First-principles data

Crystal & Space group & Case & Functional & Remark & Result \\
\hline
PbS & Fm-3m, No. 225 & decohesion between adjacent (111) planes, complementary Pb- and S-terminated surfaces, initial interplanar distance 1.73 Å at the cleavage plane & DFT (r2SCAN) & may depend on the slab's thickness & decohesion energy for complete rigid separation 3.041 J m-2 \\
dissociation of adsorbed N$_2$H$_4$ into 2 adsorbed NH$_2$ on Ir(111) at an acac precoverage of 1.9 nm⁻² & - & 1.61 nm² cell, acac: acetylacetonate & r²SCAN+rVV10//rev-vdW-DF2 & the same calculation in rev-vdW-DF2 missed its lab check on clean surfaces' barriers & barrier height from the adsorbed reactant to the transition state 0.26 eV; E$_{TS}$ − E(separately adsorbed products) 1.33 eV \\
polar o-HfO$_2$ (Pca21) with 12.5% La on the cation sublattice in adjacent-site clusters and 3.12% compensating vacancies on the O sublattice & - & zero stress, Hf$_{28}$La$_4$O$_{62}$ supercell, homogeneous polarization switching via the tetragonal phase & DFT-PBEsol & the same calculation in r2SCAN+rVV10 missed its lab check; the polar phase is strongly distorted; real films switch at far lower fields & theoretical intrinsic coercivity from the steepest slope of the polarization-reversal path, forward 4.5 MV/cm; homogeneous-switching coercive field from the path's steepest slope, backward 4.5 MV/cm \\
adsorbed 3-atom Re cluster on hydroxylated monoclinic-phase HfO$_2$(-111) carrying 2.3 terminal and 2.3 bridging OH per nm² & - & lowest energy found, reactions with the surface allowed & rev-vdW-DF2 & the same calculation in r2SCAN+rVV10 missed its lab check; may include a change of the surface itself; it reacts with the surface, and a lower structure may well be missing & −E$_{form}$ per atom of the adsorbed cluster, relative to isolated adatoms (positive = stable) 2.59 eV \\
amorphous indium gallium zinc oxide with an atomic ratio of In:Ga:Zn = 3:1:1 & - & 12 O atoms (those within 4 Å of the defect) at an O vacancy holding one H (charge +1; as H on metal; the missing O was bonded to 2 In, 1 Ga and 1 Zn; nearest metals Ga at 1.8 Å, Zn at 2.3 Å, In at 2.6 Å, In at 2.9 Å and In at 3.1 Å) & DFT (r2SCAN) & not checked against measurements; a learned potential made the glass; without the cell's charged background, about 0.2 eV higher per unit of positive charge & average initial-state O 1s core-level binding energy shift relative to the same atoms in the defect-free structure 0.18 eV \\
wurtzite AlN & - & germanium-vacancy pair (Ge$_{Al}$–V$_{Al}$), charge -1, spin 1/2, about Cs symmetry, nucleus: Al with 4 N at 1.87 to 1.93 Å, 1.87 Å from the atom with the most spin, mean of 2 alike & PBEsol on HSE06 geometries & - & e²qQ/h of ²⁷Al 6.57 MHz; ∫(ρ↑ − ρ↓) dV over the atom's Voronoi cell -0.001 electrons \\
monoclinic O$_2$Zr & - & lanthanum-niobium pair (La$_{Zr}$–Nb$_{Zr}$), charge -1, spin 1/2, about C1 symmetry, nucleus: Nb with 7 O at 1.98 to 2.29 Å, part of the defect and with the most spin & PBEsol on HSE06 geometries & transition-metal guests' couplings missed their lab check; the orbital term is left out, and may be large & anisotropic hyperfine constant b of ⁹³Nb (A∥ = a + 2b) -84.0 MHz \\
amorphous In-Ga-Zn oxide (In:Ga:Zn = 5:1:6) & - & Zn atom (bonded to 4 O; 3.03 Å from the defect) at an O vacancy (charge +2; the missing O was bonded to 4 Zn; nearest metals Zn at 2.5 Å, Zn at 2.6 Å, Zn at 2.6 Å, Zn at 2.9 Å and Zn at 3.0 Å) & DFT (r2SCAN) & such values missed their lab check; a learned potential made the glass & ⁶⁷Zn C_Q 30.7 MHz; quadrupolar asymmetry parameter η$_Q$ 0.56 \\
N adsorbed on clean Mo(211), coverage 1.0 nm⁻² & - & simulation cell with a 0.97 nm² cross-section parallel to the surface & rev-vdW-DF2//r²SCAN+rVV10 & r2SCAN+rVV10 missed its lab check on level shifts; r2SCAN+rVV10's magnetism here may be an artefact & Φ 4.45 eV; ΔWF vs. unmodified surface 0.09 eV \\
monolayer of SnS-type PbSnTe$_2$ whose upper sublayer holds Sn and Te and whose lower sublayer holds Pb and Te & - & geometry optimization started from a polar phase & DFT (r2SCAN) & not checked against measurements & mean effective charge of a metal cation over its polar off-centre shift 5.9 e \\
Al$_2$Pt & Fm-3m, No. 225 & bromine hopping between interstitial positions, Br replacing Pt at rest, the Pt atom kicked out, gas reference Br$_2$ at 1 bar, dilute, no compounds formed & PBEsol + harmonic transition-state theory on rescaled r²SCAN geometries and vibrations & not checked against measurements; the lowest interstitial has a host atom off its site, which may take a high barrier to reach; in the undisturbed crystal it would dissolve less, bind to vacancies much more strongly and perhaps move faster; one saddle of the network is mostly a move of host atoms, with an assumed prefactor; reaching this path from the most stable site may cost more & log10 P (permeability in atoms/m/s, T = 100 °C) -27.1; log10 P (permeability in atoms/m/s, T = 400 °C) -6.8; log10 P (permeability in atoms/m/s, T = 800 °C) 2.7 \\
GaN(10-10) with all Ga on-top sites singly occupied by OH and all N on-top sites by H & - & band of the antisymmetric Ga-N stretch of NH bonded to three Ga (mixed with the Ga-O stretch of OH bonded to Ga; 11 modes per cell), cell covering 1.0 square nanometres & rev-vdW-DF2 & - & mean length of the bonds involved in the stretch 1.951 Å \\
RuTi & Pm-3m, No. 221 & yttrium diffusing by the vacancy mechanism, begun from Y on an Ru site and an Ru vacancy, lowest pair configuration with Y relocated to an Ti site & RPBE on r²SCAN geometries & the same calculation in r2SCAN missed its lab check; a structure wasn't relaxed in its final electronic state; may not be converged with the cell's size; an upper bound & activation energy of diffusion at a fixed vacancy concentration 3.06 eV \\
amorphous Ga-Zn-O with Ga:Zn = 1:1 & - & O atom (bonded to 1 Ga and 2 Zn; 3.68 Å from the defect) at an O vacancy (charge 0; the missing O was bonded to 3 Ga; nearest metals Ga at 1.6 Å, Ga at 1.7 Å, Ga at 2.4 Å, Zn at 3.0 Å and Zn at 3.4 Å) & DFT (r2SCAN) & such values missed their lab check; a learned potential made the glass & ¹⁷O quadrupolar coupling constant C_Q -4.35 MHz; quadrupolar asymmetry parameter η$_Q$ 0.56 \\
PdSi & Pnma & free-standing 0.69 nm thick (010) film, 4 atomic layers, 300 K, current along [100] & DFT (r2SCAN) & not checked against measurements & Sharvin conductance per unit width with E$_F$ shifted by -0.2 eV 4.46 G₀/nm; Sharvin conductance per unit width with E$_F$ shifted by -0.1 eV 4.90 G₀/nm; Sharvin conductance per unit width with E$_F$ shifted by +0.1 eV 4.98 G₀/nm; Sharvin conductance per unit width with E$_F$ shifted by +0.2 eV 4.83 G₀/nm \\
dissociation of adsorbed SiBr$_3$I into SiBr$_2$I* and Br* on Si-terminated Mo$_5$Si$_3$(110) & - & - & harmonic transition-state theory on optB88-vdW//rev-vdW-DF2 & the same calculation in rev-vdW-DF2 missed its lab check on barriers; DFT didn't follow the whole path & log₁₀ of the forward rate constant k$_f$ (s⁻¹) at 200 °C 11.7; log₁₀ of the forward rate constant k$_f$ (s⁻¹) at 300 °C 11.9; log₁₀ of the forward rate constant k$_f$ (s⁻¹) at 400 °C 12.0; common logarithm of the rate constant of the back reaction in s⁻¹ per site, at 300 °C and unit coverages -3.8; log10 of the probability of reaction per surface impingement from the gas at 300 °C 0.0 \\
Σ27 (115)[1-10] symmetric tilt grain boundary in bcc Ta & - & - & DFT (r2SCAN) & may depend on the cell's size & shortest tantalum-tantalum distance 2.64 Å \\
ligand redistribution MoO$_2$Cl$_2$(g) + SiF$_4$(g) → MoO$_2$ClF(g) + SiClF$_3$(g) & - & - & ωB97M-V//ωB97X-D3(BJ) & not checked against measurements & ΔH$_{rxn}$ at 298 K 52.1 kJ mol⁻¹; Gibbs free energy change for the reaction at 100 °C and 1 bar 45.2 kJ mol⁻¹; Gibbs free energy change for the reaction at 200 °C and 1 bar 43.2 kJ mol⁻¹; Gibbs free energy change for the reaction at 300 °C and 1 bar 41.2 kJ mol⁻¹; Gibbs free energy change for the reaction at 400 °C and 1 bar 39.2 kJ mol⁻¹ \\
a Ga vacancy near the interface of pseudomorphic Al0.25Ga0.75N on GaN(0001) & - & 1.6 Å into the GaN from interface 2, the N face, (000-1), of GaN against Al0.25Ga0.75N, at a site bonded to 4 N & DFT (r2SCAN) & one site in one model; a broken-symmetry spin state; the same calculation in HSE06 missed its lab check & effective Hubbard correlation energy U of the defect at charge 0 0.86 eV \\
4H-CSi & - & molybdenum-on-carbon substitution (Mo$_{C}$), 4H polytype, C(h) site, neutral, Mo relaxed off-site into an interstitial-vacancy-like configuration & r²SCAN + T-matrix & not checked against measurements & minimum resonant phonon-scattering frequency, sharp or broad, from the phase shifts δ(ω) 5.1 THz \\
the reaction Ru(chd)(CO)3* → Ru(cyclo[CH2CHCHCHCHCH])(CO)3* + H* on Ru(10-15) precovered with 5.9 CO per nm² & - & 1.69 nm² cell, chd: 1,3-cyclohexadiene & harmonic transition-state theory on r²SCAN+rVV10//rev-vdW-DF2 & the same calculation in rev-vdW-DF2 missed its lab check on clean surfaces' barriers; the barrier may be far too high, as the path may not begin at the reactant's lowest pose; any barrier to entering the layer is left out & log10 of the reactive sticking coefficient at 300 °C, neglecting site blocking by the layer 0.0 \\
SiHMe3 adsorbed on bare rutile TiO2(110) & - & coverage 0.87 per nm², intact & r²SCAN+rVV10 & not checked against measurements; depends on the slab's thickness; at best metastable, as a reacted form is lower in r2SCAN+rVV10 & adsorption energy E$_{ads}$ (negative = exothermic) -0.94 eV \\
zinc-blende AlAs & F-43m & interstitial Mg, in the lowest form on its migration path & DFT (r2SCAN) & not checked against measurements & isotropic elastic dipole in charge state +2 with the Fermi level at the VBM (positive for lattice expansion) 7.8 eV \\
polar orthorhombic (Pca21) ZrO2 with Ba on 6.25% of the cation sites and Ta on 12.5% of the cation sites & - & stress-free, one quasi-random Zr26Ta4Ba2O64 cell, uniform polarization reversal with oxygen crossing the cation planes, through Pbcm & DFT (r2SCAN) & not checked against measurements & ferroelectric switching energy barrier 90.4 meV per formula unit; energy of the switched state relative to the initial state, with the dopant sites unchanged 2.0 meV per formula unit; spontaneous polarization P$_s$ (half the switched charge along c) 66.5 μC/cm2 \\
amorphous indium gallium zinc oxide with an atomic ratio of In:Ga:Zn = 1:4:1 & - & Zn atom (bonded to 5 O at 1.99 to 2.08 Å), quenched sample no. 5, free of defects & DFT (r2SCAN) & such values missed their lab check; a learned potential made the glass & ⁶⁷Zn C_Q 18.9 MHz; quadrupolar asymmetry parameter η$_Q$ 0.21 \\
bare Cu(111) slab & - & O atom (in C11H10Co2O5; bonded to C; O-C 1.14 Å) of the adsorbed product of the step CCTBA → CO* + C11H10Co2O5* (CCTBA dissociates at its Co-C bond), coverage = 1.14/nm2 & RPBE ΔSCF on r²SCAN+rVV10 geometries & not checked against measurements; the product may have lower forms; a charge-transfer final state, so the main line may lie higher & ΔE$_B$(O 1s) + Φ(adsorbate-free surface), relative to gaseous Co2(CO)6(HC≡CtBu), O bonded to C -1.66 eV \\
Al(CH$_3$CH(CH$_3$)O)(CH$_3$)$_2$ + CH$_3$CH$_2$OH → Al(CH$_3$CH(CH$_3$)O)(CH$_3$CH$_2$O)(CH$_3$) + CH$_4$ (gas phase) & - & - & transition-state theory with Eckart tunneling on ωB97M-V//ωB97X-D3(BJ) & this method missed its lab check on rates; overstated, as the saddle lies below the reactants & log10 per-collision reaction probability (HPL, 100 °C) -4.8; log10 per-collision reaction probability (HPL, 200 °C) -5.2; log10 per-collision reaction probability (HPL, 300 °C) -5.5; log10 per-collision reaction probability (HPL, 400 °C) -5.6 \\
a C dangling bond (backed by three Si) near the interface of SiO2 on the polar faces of 4H-SiC (model 2) & - & 0.8 Å into the 4H-SiC from interface 2, the C face, (000-1), of 4H-SiC against SiO2, total charge 0, reaction: C• + H2 → C-H + H & RPBE & one path at one site in one model; the start is hardly a minimum; the same calculation in HSE06 missed its lab check & energy of the reaction-path starting point relative to the neutral dangling bond and H$_2$ at infinite separation 1.32 eV \\
zincblende InP & F-43m, No. 216 & interstitial carbon (C$_{i}$), [defect] = 1×10²⁰ cm⁻³, q = +2, ignoring scattering from mobile carriers & HSE06 (partly with r²SCAN force constants) + T-matrix and Boltzmann transport & the same calculation in r2SCAN missed its lab check on dopants that give free carriers; the defect's scattering is probably a little low; from a small supercell, whose images affect the defect strongly & lattice contribution to the thermal conductivity at 200 K 22.4 W m⁻¹ K⁻¹; lattice contribution to the thermal conductivity at 400 K 13.7 W m⁻¹ K⁻¹; lattice contribution to the thermal conductivity at 600 K 10.1 W m⁻¹ K⁻¹ \\
O vacancy near the interface of HfO2/SiO2 on Si(001) (model 2) & - & 2.8 Å deep in a-SiO$_2$ beyond interface no. 3 (second interface of SiO$_2$ with HfO$_2$), site bound to 2 Si & hybrid DFT (HSE06) & one site in one model; one charge is only metastable; the carrier is trapped on other atoms nearby; its rebonding leaves an atom further out short of a bond; the defect moves or rebonds away from this site; not converged with the cell's size; this method missed its lab check; includes rebonding & mass-weighted atomic displacement on charge capture or emission, ΔQ (+1/0) 18.9 amu^½ Å \\
amorphous In-Ga-O with In:Ga = 1:5 & - & O atom (bonded to 1 In and 2 Ga; 2.67 Å from the defect) at interstitial H (charge +1; as a hydroxyl; nearest metals Ga at 2.2 Å, Ga at 2.5 Å, In at 2.6 Å, Ga at 2.8 Å and Ga at 3.0 Å) & LAK on r²SCAN geometries & such values missed their lab check; a learned potential made the glass & ¹⁷O quadrupolar coupling constant C_Q 4.14 MHz \\
Al$_3$Ta & I4/mmm, No. 139 & D0₂₂, shear on (001) in the [010] direction under P = 8 GPa, remaining stresses relaxed, stress and strain relative to the hydrostatic reference & DFT (r2SCAN) & not checked against measurements; approximate; only a few wavevectors were tested & Cauchy stress at the first lattice instability (soft-phonon type) 22.1 GPa; engineering shear strain at the onset of instability 22.1 % \\